Computed values

crystal & symmetry & system & method & remark & result \\
\hline
TaWGe$_2$Si$_2$ (010) & Amm2 & thickness t = 9.3 Å & PBE & - & work function 4.3 eV \\
HfPt$_2$S$_6$ (hafnium platinum sulfide) & C2/m & atomically thin sheet, thickness 1 layer & PBE+D3(BJ) & doubtful & hole mass (harmonic mean over directions) 0.316 m_e \\